Calculated properties

According to PBEsol ΔSCF on r2SCAN+rVV10 geometries, an F atom (bonded to Hf of the surface) of reacted SF4 (split into F3S (on Hf and O) and F (on Hf)) on bare monoclinic HfO2(-111) (coverage 0.76 per nm²) (remark: its lab check passed, but had no case like this; other products may be lower) has a F 1s core ionization energy (relative to the vacuum level of the surface with no adsorbate, calibrated using one experimental peak) of 689.36 eV.

At the PBEsol ΔSCF on r2SCAN+rVV10 geometries level, an F atom (bonded to C; F-C 1.33 Å) of intact adsorbed octafluorocyclobutane on bare AlN(10-10) (coverage 1.08 per nm²) (remark: its lab check passed, but had no case like this; less sure, as electrons probably drifted into a level that the hole pulls down) shows a F 1s core ionization energy (relative to the vacuum level of the surface with no adsorbate, calibrated using one experimental peak) of 694.11 eV.